Computed values

the gas-phase protolysis Ga(C2H5)3 + CH3OH → Ga(C2H5)2(CH3O) + C2H6 | ωB97M-V//ωB97X-D3(BJ) (remark: this method missed its lab check on activation energies) | enthalpy of activation at 298 K (singlet pathway, from separated reactants): 29.8 kJ/mol
O2_Se in free-standing monolayer 1T-PtSe2 | rev-vdW-DF2 | q at E_F = E_VBM + E_g/2: 0.00 e
the gas-phase dissociative ionization e⁻ + Nb(vinyl)F4 → NbF4 + C2H3⁺ + 2 e⁻ | r²SCAN-D4//ωB97X-D3(BJ) (remark: not checked against measurements) | reaction threshold energy from thermochemistry at 0 K: 11.47 eV
gaseous Si2Br6, name: hexabromodisilane | ωB97M-V//ωB97X-D3(BJ) (remark: not checked against measurements) | adiabatic electron affinity: 1.52 eV | VDE (anion): 2.81 eV
the gas-phase dissociation Cu(N2) → Cu + N2 | r²SCAN-D4//ωB97X-D3(BJ) (remark: not checked against measurements) | bond strength (BDE, 0 K): 0.02 eV
amorphous InGaZnO4 of low density (4.75 g/cm³), O atom (bonded to 1 In, 1 Ga and 1 Zn; 3.52 Å from the defect) at interstitial H (charge +1; as a hydroxyl; nearest metals Ga at 2.5 Å, Ga at 2.5 Å, Zn at 2.6 Å, In at 2.9 Å and In at 3.2 Å) | DFT (r2SCAN) (remark: not checked against measurements; a learned potential made the glass; the structure isn't a minimum in HSE06; without the cell's charged background, about 0.2 eV higher per unit of positive charge; with the core hole its sign may differ) | O 1s XPS binding energy shift (initial-state approximation) referenced to the mean of all O sites in the defect-free film: 0.01 eV | O 1s binding energy shift without final-state effects, relative to the same atom in the absence of the defect: 0.04 eV
AlN in non-crystalline form, one Ne atom, energetically preferred site in one glass model, centered 2.05 Å from the nearest atom of the unperturbed network, closest approach Ne–N at 2.55 Å | r²SCAN+rVV10 (remark: not checked against measurements; a learned potential made the glass; bonds of the glass change) | E_sol (vs. free gas, < 0 if bound): 0.62 eV | ΔZPE of dissolution: 0.04 eV
amorphous In-Zn oxide (In:Zn = 1:3), Zn atom (neighbours O at 1.95, 1.97 and 2.07 Å; H at 1.71 Å; nearest metal Zn at 2.94 Å; 1.71 Å from the defect) at an O vacancy holding two H (charge 0; as two H on metals; the missing O was bonded to 3 In and 1 Zn; nearest metals In at 2.1 Å, Zn at 2.1 Å, In at 2.2 Å, In at 2.6 Å and Zn at 2.9 Å) | HSE06 ΔSCF on r²SCAN geometries (remark: not checked against measurements; a learned potential made the glass) | Zn 2p binding energy relative to the average for zinc in the defect-free film: 0.12 eV
wurtzite indium(III) nitride, point defect Sb(In), N_defect = 1e20 cm^-3, charge state +2, free-carrier scattering omitted | HSE06 (partly with r²SCAN force constants) + T-matrix and Boltzmann transport (remark: the same calculation in r2SCAN missed its lab check on dopants that give free carriers; the defect's scattering is probably a little low) | 300 K lattice thermal conductivity k_⊥c: 85.2 W m-1 K-1 | κ_L ∥ c at 300 K: 88.1 W m-1 K-1
the gas-phase dissociative electron attachment e⁻ + NiPr → (CH3)2CN⁻ + H, parent molecule: isopropylnitrene | B2GP-PLYP-D3(BJ)//ωB97X-D3(BJ) (remark: not checked against measurements) | reaction threshold energy from thermochemistry at 0 K: 0.64 eV
amorphous Al2O3 surface with an OH density of 7.2 nm⁻², reaction O-H* + MoCl5 → O-MoCl4* + HCl at a full inhibitor layer of iodoethane (bound by EtI + H* → C2H5* + HI; 4.5 per nm²), 1.11 nm² surface unit cell, gas-phase pressure of 10 Pa | transition-state theory on optB88-vdW//r²SCAN+rVV10 (remark: not checked against measurements; from a constrained structure, not a true saddle; one patch of a glass that a learned potential made; the slab has a lower form; with estimated vibrations) | log10 of the net rate per site in s⁻¹ at 250 °C, ignoring competing reactions: -4.8 | log10 of the net rate per site in s⁻¹ at 400 °C, ignoring competing reactions: -4.2 | log10 of the net rate per site in s⁻¹ at 550 °C, ignoring competing reactions: -3.9
In-Ga-Zn oxide (amorphous, 5:1:3 metal atomic ratio), metal atom (of those within 4 Å) whose 1s level changes most at interstitial H (charge +1) | DFT (r2SCAN) (remark: such values missed their lab check; a learned potential made the glass; some sites aren't minima in HSE06; some sites include a lasting rearrangement of the glass) | site-averaged magnitude of the ⁶⁷Zn NMR quadrupolar coupling C_Q (6 such Zn sites): 25.8 MHz | ⁶⁷Zn NMR quadrupolar coupling magnitude abs(C_Q), lowest of 6 Zn sites: 17.0 MHz | ⁶⁷Zn C_Q magnitude (max of 6 Zn sites): 46.2 MHz | standard deviation (1σ) of the magnitude of the ⁶⁷Zn quadrupolar coupling constant C_Q over 6 Zn sites: 12.7 MHz